Calculated properties

Task: estimate the r2SCAN+SOC result for hafnium zirconium titanium selenide (HfZrTiSe6) (#149) (external pressure of 0.5 GPa) (remark: doubtful: the gap is so narrow that the bands may be crossed or inverted).
Answer: calculated smallest direct gap 0.677 eV

Q: What does TASK give for ordered Rb0.5Cs0.5IO3 (#6)?
A: The calculated smallest direct gap is 4.146 eV.

Q: What does TASK give for ordered K0.5Rb0.5NaSe (#99)?
A: The calculated smallest direct gap is 4.816 eV.

Task: estimate the HISS+SOC result for Cu2HfS3 (C2/m).
Answer: calculated smallest direct gap 2.134 eV

Experimentally, In0.5Al0.5N (alloy, wurtzite, P63mc) has an optical gap of 2.56 eV (film, sputtered on sapphire, degenerate n-type 10^20-10^21 cm-3, Burstein-Moss shifted).
Q: What does HSE06 give for ordered In0.5Al0.5N (#31) (uniaxial strain ε = +0.8% along [010])?
A: The calculated smallest direct gap is 2.168 eV.

Task: estimate the HSE06 result for lithium thallium aluminum selenide (Li2TlAlSe4) (#82) ((001) biaxial strain, ε = -1%).
Answer: calculated smallest direct gap 2.384 eV

Task: estimate the HSE06 result for LuGeNO2 (#74) (at the lattice parameters of LaGeNO2).
Answer: calculated smallest direct gap 1.911 eV

Q: What does HSE06 give for barium calcium oxide (Ba2CaO3) (#15) (+1.2% shear deformation between [001] and [010])?
A: The calculated smallest direct gap is 4.540 eV.